Computed values

optB88-vdW//r2SCAN+rVV10 predicts that isopropoxodimethylaluminium adsorbed on a full inhibitor layer of butanethiol (bound by BuSH → C4H9S* + ½ H2; 5.7 per nm²) on bare (0001) face of ruthenium (1.57 nm² cell) (remark: not checked against measurements) has a molecular adsorption energy (negative if bound) of -0.58 eV.
HSE06-D3(BJ)//r2SCAN+rVV10 gives bis(cyclopentadienyl)ruthenium adsorbed on amorphous Si3N4 with 4.3 NH2 and 4.3 NH per nm² (1.16 nm² cell) (remark: not checked against measurements; one patch of a glass that a learned potential made; the slab has a lower form) a molecular adsorption energy (negative if bound) of -0.89 eV.
HSE06-D3(BJ)//r2SCAN+rVV10 gives MoOF4 adsorbed on a full inhibitor layer of (dimethylamino)trimethylsilane (bound by SiMe3(NMe2) + H* → SiC3H9* + C2H7N; 2.8 per nm²) on amorphous SiO2 with 4.1 OH per 100 Å² of surface (1.45 nm² cell) (remark: not checked against measurements; one patch of a glass that a learned potential made; the slab has a lower form) a molecular adsorption energy (negative if bound) of -0.54 eV.
r2SCAN+rVV10 gives bis(ethylcyclopentadienyl)ruthenium adsorbed on a full inhibitor layer of acetic acid (bound by AcOH → C2H3O2* + ½ H2; 7.4 per nm²) on bare (110) face of tungsten (1.48 nm² cell) (remark: not checked against measurements) a molecular adsorption energy (negative if bound) of -0.60 eV.
HSE06-D3(BJ)//r2SCAN+rVV10 predicts that Mo(C6H6)2 adsorbed on a full inhibitor layer of (dimethylamino)trimethylsilane (bound by SiMe3(NMe2) + H* → SiC3H9* + C2H7N; 2.7 per nm²), less one molecule per cell, on amorphous Al2O3 with 7.2 OH per 100 Å² of surface (1.11 nm² cell) (remark: not checked against measurements; a structure isn't fully relaxed; one patch of a glass that a learned potential made; the slab has a lower form) has a molecular adsorption energy (negative if bound) of -1.09 eV.
r2SCAN+rVV10 predicts that MoOCl4 adsorbed on a full inhibitor layer of bis(dimethylamino)dimethylsilane (bound by SiMe2(NMe2)2 → SiC4H12N* + C2H6N*; 1.1 per nm²) on clean TiN(100) (1.78 nm² cell) (remark: not checked against measurements) has a molecular adsorption energy (negative if bound) of -5.83 eV.